Computed values

| Crystal | Space group | System | Theory | Remark | Result |
|---|---|---|---|---|---|
| Co₆Ge₂Si | No. 189 | - | PBEsol+DMFT | - | max. long-lived d moment (PM state) 0.510 Bohr magnetons; maximum short-time (τ = 0) d-shell moment 1.475 Bohr magnetons; quasiparticle mass enhancement 1.832 |
| Y2C electride | R-3m | - | r2SCAN | - | heat of formation -0.48 eV/atom |
| Pu4O4I3Cl | I4mm | - | HSE06 | doubtful: it includes the strain energy of another functional's geometry | mixing energy relative to PuOCl and PuOI in the P4/nmm structure 38.92 meV per atom |
| MnPd2In | Fm-3m | Fe substituting for Mn, 1 in 8 | r2SCAN | - | M_tot per cell 34.31 Bohr magnetons; maximum local spin moment 4.299 Bohr magnetons |
| BaHfS3 | Pnma | (001) surface, 3.5 Å film | PBEsol | - | specific surface energy 0.95 J m⁻² |
| In₂PAs (112̄0) | No. 187 | 3.9 Å film | MS-B86bl | doubtful | DOS near EF (about ±0.2 eV) 0.341 states/eV per atom |
| LaMnRuC2 | I-4m2 | - | r2SCAN | - | DOS near EF (about ±0.4 eV) 0.435 states/eV per atom; spin polarization near the Fermi level -21.18 %; maximum local spin moment 2.706 Bohr magnetons |
| Ga₅RhZr₃ (101̄0) | No. 189 | 17.2 Å film | HISS | doubtful: it includes the strain energy of another functional's geometry | specific surface energy 1.64 J m⁻² |
| Pb6SSe2Te3 | P3m1 | I substituting for Se (site 2 of 2), 1 in 8 | LDA | - | computed largest gap near EF 0.456 eV; computed ε(lowest unoccupied) − ε(highest occupied) 0.000 eV |
| BiFr₉Sb₂ | No. 71 | - | HSE06 | - | average distance from Sb to its 8 nearest neighbors 4.098 Å |
| WNa₆P₄ | No. 186 | - | r2SCAN+D3(BJ)-ATM | - | computed largest gap near EF 1.516 eV; computed ε(lowest unoccupied) − ε(highest occupied) 1.516 eV |
| InAuNiPd | No. 47 | neutral V_{Au}, 32-atom cell | MS1 | - | DOS near EF (about ±0.4 eV) 0.569 states/eV per atom |